formula; symmetry; system; functional; remark; surface energy per unit area [J m⁻²]
Rb2Pb2O3; I213; (100) surface; r2SCAN+rVV10; -; 0.5
BI3; P63/m; (30-32) surface; r2SCAN+rVV10; -; 0.1
Ti2Mn3Si(20-23) surface; P63/mmc; -; DFT (r2SCAN); -; 2.3
TeCl(20-3) surface; C2/m; -; r2SCAN+rVV10; -; 0.2
ScHf4TaGe4; P4/m; (210) surface; DFT (r2SCAN); -; 1.9
Y3ZnN(001) surface; Pnma; -; DFT (r2SCAN); -; 1.4
β-AgVO3; Cm; (40-1) surface; DFT (r2SCAN); may be polar; 0.5
SrCd2As2; P-3m1; (20-21) surface; r2SCAN+rVV10; -; 0.7
Cu9S5; R-3m; (01-12) surface; DFT (r2SCAN); perhaps lowered by a distortion; 0.1
AgMgGaTe3; Cc; (101) surface; DFT (r2SCAN); -; 0.3
Ag6MgF12(3-1-21) surface; R-3; -; DFT (r2SCAN); -; 0.4
magnesium hafnate(11-26) surface; R3c; -; DFT (r2SCAN); -; 1.9